First-principles data

Pd7B3 (P63mc), (10-11) surface by DFT-r2SCAN => γ_surf 1.64 J m-2
ZnMoO4 (P-1, no. 2) by r2SCAN+U => magnetic moment per atom 0.00 μ_B/atom
(210) LuY17Bi6O36 surface (P1, no. 1) by DFT-r2SCAN (remark: may be polar) => γ_surf 1.12 J m-2
ZrTi2C2 (R-3m), dilute Cu solute by DFT (LDA) => solution energy of Cu on the C site 0.62 eV, C-site substitutional solution enthalpy of Cu at solute saturation 0.99 eV, misfit volume of substitutional copper on the carbon sublattice 7.1 Å^3
hexagonal MnInO3 (P63cm, no. 185) by DFT-r2SCAN => computed direct band gap 0.83 eV
Cd8Zn3TcTe12 (P1, no. 1) by DFT-HSE06 => computed energy band gap 1.56 eV
NiAs-type MgTe (P63/mmc), (11-24) surface by r2SCAN+rVV10 => ionization potential (IP) 5.28 eV
(111) Sr2Ir2O7 surface (Fd-3m, no. 227) by DFT-r2SCAN (remark: on the second side of (111), with the saddle 0.20 eV below the gas) => r2SCAN CH4(g) dissociative chemisorption barrier 0.00 eV
(021) CuMgInTe3 surface (C2221, no. 20) by r2SCAN+rVV10 => γ_surf 0.54 J m-2
CdBe2Se3 (Fdd2, no. 43) by DFT-HSE06 => computed direct band gap 3.34 eV, computed SOC-corrected band gap 3.23 eV
3C-SiC (F-43m, no. 216), manganese interstitial by r2SCAN, against HSE06's band edges => deepest defect energy level (above the VBM or below the CBM, whichever is closer) 0.88 eV
Cu16Zn7FeSn8Se24S8 (P1) by DFT-r2SCAN => cell volume per atom 22.2 Å^3/atom
Hg3ZnTe4 (I-42m, no. 121) by r2SCAN+rVV10 => cell volume per atom 33.0 Å^3/atom
luzonite-type In3GaAs4 (P-43m, no. 215), zinc interstitial by r2SCAN+rVV10 => E_bind (single Zn interstitial) -1.95 eV, insertion voltage for a single Zn atom -0.97 V, ΔV on adding one Zn atom 19.1 Å^3, ΔM_tot of the cell on adding one Zn atom 0.00 μ_B
(10-11) Ba3Sb2O8 surface (R-3m, no. 166) by DFT-r2SCAN => ionization potential (IP) 4.83 eV
Sc2Mo (P4/nmm) by DFT-r2SCAN => crystal density 4.81 g/cm3, energy above the lowest-energy combination of other phases 45 meV atom⁻¹, crystal binding energy relative to isolated atoms 4.51 eV atom⁻¹, density of states at the Fermi level 0.76 per eV per atom
MAX-phase Mo2GaC, compare: mixture by BEEF-vdW against the same mixture relaxed again => BEEF-vdW decomposition energy ΔEd (compound minus competing-phase mixture) 7 meV atom⁻¹
(001) C2N2Se surface (Cmce, no. 64) by r2SCAN+rVV10 => γ_surf 0.06 J m-2
ZnBeS2 (R3m) by HSE06+D3 => computed direct band gap 4.60 eV, crystal density 3.49 g/cm3, energy above the lowest-energy combination of other phases 62 meV atom⁻¹
(0001) Hf3Ta2Ge3 surface (P63/mcm, no. 193) by DFT-r2SCAN => work function φ 3.68 eV
Ca7Ag16BiSe16 (P-3m1, no. 164) by r2SCANh => ΔHf -0.92 eV atom⁻¹
YB5O9 (P21/c) by DFT-r2SCAN => K0 94 GPa
Pb7CdSn24Te32 (R3m, no. 160) by HSEsol => ΔHf -0.32 eV atom⁻¹
LaGaTeO6 (P-31c, no. 163) by G0W0 with spin-orbit coupling => computed energy band gap 6.06 eV